Formula	System	Functional	Surface energy per unit area [J/m^2]
CsCl-type cobalt monosilicide	(110) surface plane, 11.7 Å thin film	PBEsol	1.12